Formula  Space group  Theory  Theoretical band gap [eV]
AsCu  P-3m1  HSE12s  0.00